DFT results

(100) Th₂CoN₃ surface [Immm, #71], 3.5 Å thick film by PBEsol → density of states within about 0.2 eV of the Fermi energy 0.568 states/eV per atom, spin polarization near the Fermi level -44.49 %, maximum local spin moment 0.516 μB
(010) HfTa₂ZrNbC₅ surface [Imm2, #44], 9.0 Å thick film by PBEsol → density of states within about 0.2 eV of the Fermi energy 0.250 states/eV per atom
VWCN [R3m], (11-20) surface, 7.6 Å film by PBEsol → density of states within about 0.2 eV of the Fermi energy 0.606 states/eV per atom
(111) Pd surface [Fm3̄m, #225], 11.2 Å thick film by WC → density of states within about 0.2 eV of the Fermi energy 2.228 states/eV per atom